Computed values

## PtPdSi [F-43m], +1.5% uniaxial strain along [001]
rev-vdW-DF2 results
density of states within about 0.2 eV of the Fermi energy: 0.425 states/eV per atom
mean Fermi velocity ⟨vF⟩: 6.813 10⁵ m/s
total energy per atom referenced to zero strain: -1.856 meV per atom
uniaxial stress (+ tensile, − compressive): -1.385 GPa

## LiAuB2C2 [P-3m1, no. 164]
r²SCAN results
density of states within about 0.2 eV of the Fermi energy: 0.243 states/eV per atom
single-crystal elastic constant C11: 438.6 GPa
single-crystal elastic constant C12: 197.9 GPa
single-crystal elastic constant C13: 8.08 GPa
single-crystal elastic constant C33: 35.27 GPa
single-crystal elastic constant C44: -2.49 GPa

## Si3GeSn2 [P3m1, no. 156]
r²SCAN results
density of states within about 0.2 eV of the Fermi energy: 0.205 states/eV per atom

## AgIn [C2/m, no. 12], (001) plane strained biaxially by +3%
LDA (VWN) results
density of states within about 0.2 eV of the Fermi energy: 0.338 states/eV per atom
mean Fermi velocity ⟨vF⟩: 11.74 10⁵ m/s

## CrFeB4 [P-6m2, no. 187], uniaxial [1-100] strain of +2%, laterally clamped
LDA results
density of states within about 0.2 eV of the Fermi energy: 0.489 states/eV per atom

## NiCu3 [Pmm2, no. 25]
vdW-DF results
density of states within about 0.2 eV of the Fermi energy: 0.514 states/eV per atom

## Co2Pd [P-3m1], -1.5% uniaxial strain along [0001]
LDA results
density of states within about 0.2 eV of the Fermi energy: 0.932 states/eV per atom
mean Fermi velocity ⟨vF⟩: 3.540 10⁵ m/s
spin polarization around the Fermi energy: -61.63 %
maximum spin magnetic moment on a single atom: 1.778 μB

## Co2InCu [Cm, no. 8]
BLYP results
density of states within about 0.2 eV of the Fermi energy: 0.947 states/eV per atom
mean Fermi velocity ⟨vF⟩: 2.367 10⁵ m/s
spin polarization around the Fermi energy: -53.16 %
maximum spin magnetic moment on a single atom: 1.406 μB

## Hf2ZrCrC4 [C2/m, no. 12]
GGA-PBE results
density of states within about 0.2 eV of the Fermi energy: 0.344 states/eV per atom
spin polarization around the Fermi energy: 49.53 %
maximum spin magnetic moment on a single atom: 1.828 μB

## HfPtS2Se2 [C2/m], on the lattice of TiPtS2Se2
PBE+D3(BJ) results
remark: doubtful
density of states within about 0.2 eV of the Fermi energy: 0.116 states/eV per atom

## MnFeCo6 [P4/mmm, no. 123], ε_[110] = -2.4%, uniaxial
LDA results
density of states within about 0.2 eV of the Fermi energy: 1.549 states/eV per atom
spin polarization around the Fermi energy: 24.64 %
maximum spin magnetic moment on a single atom: 1.907 μB
uniaxial stress (+ tensile, − compressive): -12.46 GPa

## AgCuAuSn [F-43m, no. 216]
r²SCAN results
remark: doubtful
density of states within about 0.2 eV of the Fermi energy: 0.224 states/eV per atom

## TaNbSi [P3m1, no. 156]
GGA-PBE results
density of states within about 0.2 eV of the Fermi energy: 0.491 states/eV per atom
mean Fermi velocity ⟨vF⟩: 5.095 10⁵ m/s
Voigt–Reuss–Hill shear modulus: 38.54 GPa
E_VRH: 107.1 GPa
single-crystal elastic constant C11: 205.8 GPa
single-crystal elastic constant C12: 115.3 GPa

## MgBi2 [Cmcm, no. 63]
r2SCAN+rVV10 results
density of states within about 0.2 eV of the Fermi energy: 0.484 states/eV per atom

## Zr3ZnN [Cmcm, no. 63]
GGA-PBEsol results
density of states within about 0.2 eV of the Fermi energy: 0.668 states/eV per atom

## Hf4ZrC5 [R-3m, no. 166], (0001) plane strained biaxially by +2%
r²SCAN results
density of states within about 0.2 eV of the Fermi energy: 0.126 states/eV per atom